LiMgSb (space group P6_3mc, No. 186) by PBEsol => elastic stiffness coefficient c13 16.85 GPa, elastic stiffness coefficient c33 43.84 GPa, elastic stiffness coefficient c44 15.04 GPa, ν_VRH 0.288, polycrystalline longitudinal elastic wave velocity vl 3.970 km s⁻¹, transverse acoustic velocity vT in polycrystalline form 2.166 km s⁻¹
VZn2 (space group P6/mmm, No. 191) by PBEsol (remark: not the ground state; doubtful) => elastic stiffness coefficient c13 70.66 GPa, elastic stiffness coefficient c33 258.5 GPa, elastic stiffness coefficient c44 98.23 GPa, Drude ħω_p (rms average over x, y and z) 2.739 eV, intraband plasma frequency ωp (E ∥ ab) 1.761 eV, Drude plasma energy ħω_p along the c axis 4.037 eV
Cu4MnSe4 (space group I-42m, No. 121) by PBEsol => elastic stiffness coefficient c13 62.16 GPa, elastic stiffness coefficient c33 109.5 GPa, elastic stiffness coefficient c44 30.31 GPa, maximum local spin moment 3.221 Bohr magnetons, ν_VRH 0.339, polycrystalline longitudinal elastic wave velocity vl 4.237 km s⁻¹
La2MnO2 (space group I4/mmm, No. 139) by PBEsol (remark: not the ground state) => elastic stiffness coefficient c13 34.63 GPa, elastic stiffness coefficient c33 65.80 GPa, elastic stiffness coefficient c44 8.63 GPa, maximum local spin moment 4.308 Bohr magnetons, ν_VRH 0.327, polycrystalline longitudinal elastic wave velocity vl 3.757 km s⁻¹